DFT results

1. orthorhombic Cu2NiSn intermetallic in Amm2, orthorhombic, +1% (001) biaxial strain: DFT (PBE) electronic density of states near the Fermi level (within about 0.2 eV) 0.431 states/eV per atom
2. In in I4/mmm, +2.4% biaxial strain in the (001) plane: PW91 electronic density of states near the Fermi level (within about 0.2 eV) 0.484 states/eV per atom, mean magnitude of the group velocity on the Fermi surface 13.78 10⁵ m/s
3. rhombohedral vanadium tungsten nitride (VWN2) in R-3m, rhombohedral, lattice fixed to that of ZrWN2: r2SCAN meta-GGA electronic density of states near the Fermi level (within about 0.2 eV) 0.536 states/eV per atom, mean magnitude of the group velocity on the Fermi surface 3.687 10⁵ m/s, spin polarization around the Fermi energy 29.36 %, maximum spin magnetic moment on a single atom 2.069 μ_B
4. NbZrCrN3 in I4mm: DFT (PBE) (remark: not the ground state) electronic density of states near the Fermi level (within about 0.2 eV) 0.386 states/eV per atom, spin polarization around the Fermi energy -3.62 %